DFT results

Crystal & Symmetry & Case & Method & Remark & Result \\
\hline
TaNbGe4 & C2/m & - & PET-OMat-S (machine-learned potential) & - & shear modulus (VRH average) 85.40 GPa; modulus of elasticity (Hill average) 210.7 GPa; isotropic Poisson ratio (VRH) 0.234; polycrystalline longitudinal sound velocity 5.107 km/s; shear sound speed (polycrystalline) 3.011 km/s; Debye temperature Θ$_{D}$ from the average sound velocity 389.6 K \\
gadolinium aluminate perovskite & Pnma & nickel at the aluminum position, 1 in 8 & DFT-PBEsol & - & a-axis length 5.351 Å; cell length b 7.412 Å; lattice parameter c 5.227 Å; average distance from the impurity site to the 6 nearest atoms 1.944 Å; volumetric strain based on volume per atom 0.556 % \\
ordered SrZn$_{2}$In$_{0.5}$Al$_{1.5}$ & C222 & lithium at the zinc position (site 2 of 3), 1 in 12 & DFT-r2SCAN & - & DOS near E$_{F}$ (about ±0.4 eV) 0.379 states/eV per atom \\
CaBiBS4 & P-1 & neutral Ca interstitial, 28-atom cell & HSE06+D3(BJ) & - & computed widest gap in the density of states around E$_{F}$ 1.844 eV; computed energy separation between the highest filled and lowest empty states 1.844 eV \\
Co$_{2}$Al$_{5}$ & P6$_{3}$/mmc & titanium at the aluminum position (next to 6 Al and 6 Co), 1 in 20 & SevenNet-0 (machine-learned potential) & - & energy of substitution -0.1 eV \\
SrCa$_{5}$S$_{6}$ & C2/m & - & PET-MAD-S 1.6+D3(BJ) (machine-learned potential) & without LO-TO splitting & highest Γ-point phonon frequency 274 cm^-1 \\
La$_{2}$Zn$_{2}$In & P4/mbm & - & DFT-PBEsol & - & DOS near E$_{F}$ (about ±0.2 eV) 0.858 states/eV per atom \\
RuRh$_{2}$Pt$_{6}$ & C2/m & neutral antisite ruthenium on the rhodium sublattice, 36-atom cell & r2SCAN+D3(BJ)-ATM+SOC & - & DOS near E$_{F}$ (about ±0.4 eV) 1.342 states/eV per atom \\